Computed values

At the DFT (r2SCAN) level, the AuLi2Sn2(001) surface (I41/amd, #141) (14.7 Å film) shows a work function of 3.89 eV.
At the hybrid DFT (HSE06) level, the AgMgSn2Sr(100) surface (I-4m2, #119) (9.2 Å film) (remark: doubtful) shows a work function of 3.57 eV.
At the HSE12 level, the GaMg(11-20) surface (P-6m2, #187) (7.9 Å film) shows a work function of 3.07 eV.
At the DFT (PBEsol) level, the AgAlS2(10-10) surface (R-3m, #166) (10.1 Å film) shows a work function of 5.44 eV.
According to r2SCAN+rVV10, the O6Ta2Ti(001) surface (P42/mnm, #136) (17.8 Å film) has a work function of 3.48 eV.
According to DFT (r2SCAN), the Au5Ga2Zn2(110) surface (C2/m, #12) (7.8 Å film) has a work function of 4.73 eV.
According to DFT (PBEsol), the AsCoNb4(101) surface (P4/mcc, #124) (5.9 Å film) has a work function of 4.04 eV.
According to DFT (PBEsol), the (11-20) surface of ScNi2Sb (P63/mmc) (10.5 Å film) has a work function of 4.30 eV.
According to hybrid DFT (HSE06), the GeS4Sc5(001) surface (I4/m, #87) (10.4 Å film) has a work function of 2.92 eV.
According to DFT (PBEsol), the MgN6Ti5(010) surface (C2/m, #12) (8.9 Å film) has a work function of 3.43 eV.
At the AM05 level, the Au2CTi2(10-11) surface (R-3m, #166) (7.9 Å film) shows a work function of 3.38 eV.
At the DFT (PBEsol) level, a slab cut parallel to the (110) plane of Al3Pt2Rh (about 8 Å thick, with Ru for the outermost Al) shows a work function of 4.98 eV.
According to hybrid DFT (HSE06), the L21 AlAu2Sc(110) surface (9.2 Å film) has a work function of 4.08 eV.
According to mTASK, the Al2Ru(001) surface (I4/mmm, #139) (16.8 Å film) has a work function of 2.16 eV.
According to vdW-DF2, the RuV7(100) surface (I4/mmm, #139) (4.2 Å film) has a work function of 4.79 eV.
According to DFT (PBEsol), the (110) surface of Ta2Co2AlSb (I-42d) (4.1 Å film) has a work function of 4.37 eV.
According to DFT (PBEsol), a (100) film of Sc2Zn2Sn (about 10 Å thick (on the ordered crystal's own axes), with Lu for the outermost Sc) has a work function of 3.48 eV.
According to DFT (PBEsol), the AsSSc2(11-20) surface (R-3m, #166) (9.3 Å film) has a work function of 3.51 eV.
According to DFT (r2SCAN), the Ca2Cu9Sc(100) surface (C2/m, #12) (4.1 Å film) has a work function of 3.27 eV.
At the DFT (PBEsol) level, the HfScSn(100) surface (P4/nmm, #129) (12.5 Å film) shows a work function of 3.78 eV.
At the HSE03 level, the Mo2V7W2(100) surface (C2/m, #12) (10.8 Å film) shows a work function of 3.43 eV.
At the DFT (r2SCAN) level, the (10-10) surface of Y6MnSn2 (P-62m) (20.9 Å film) shows a work function of 3.11 eV.
At the DFT (r2SCAN) level, the Ag9Cu(101) surface (P4/mmm, #123) (8.5 Å film) shows a work function of 4.16 eV.
According to DFT (r2SCAN), the Cd2EuSb2(0001) surface (P-3m1, #164) (14.9 Å film) has a work function of 3.71 eV.